Calculated properties

Compound & Space group & Case & Theory & Remark & Result \\
\hline
MnCoAlSi & F-43m & +1.5% uniaxial strain along [111] & PET-OMat-S (machine-learned potential) & - & lowest optical phonon at the zone centre (negative if imaginary) 229.8 cm⁻¹ \\
cubic lithium zinc fluoride (LiZnF$_3$) & Pm$\bar{3}$m, cubic & - & DFT-PBE & - & lowest optical phonon at the zone centre (negative if imaginary) -195.3 cm⁻¹; birefringence (extraordinary less ordinary index) 0.000 \\
monoclinic platinum copper nickel silicide (PtCu$_2$NiSi$_4$) & Pm, monoclinic & - & DFT-PBE & - & formation energy -0.23 eV/atom \\
trigonal ordered Si$_{0.5}$Ge$_{0.5}$ & P$\bar{3}$m1, trigonal & +2.4% biaxial strain in the (11-20) plane & DFT-PBE & - & lowest optical phonon at the zone centre (negative if imaginary) 82.86 cm⁻¹ \\
TiPtS4 & P2/m & - & PBE+D3(BJ) & doubtful: the gap is so narrow that the bands may be inverted & mean electron effective mass 0.38 m_e \\
GeSn2SSe2 & P3m1 & - & DFT (LDA) & - & formation energy -0.39 eV/atom \\
monoclinic cobalt nickel germanide (Co$_3$NiGe$_2$) & Pm, monoclinic & +3% shear strain between [100] and [010] & vdW-DF-cx & - & density of states within about 0.4 eV of the Fermi level 1.000 states/eV per atom; spin polarisation near the Fermi level -16.73 %; largest spin moment on one atom 0.498 μB \\
GaAlBN3 & P3m1 & at 2.5 GPa & DFT-PBEsol & - & lattice constant a 2.952 Å; lattice constant c 7.283 Å; density 4.519 g/cm³; mean distance to the nearest neighbour 1.728 Å; shortest distance from N to its first shell of neighbours 1.510 Å; longest distance from N to its first shell of neighbours 1.926 Å \\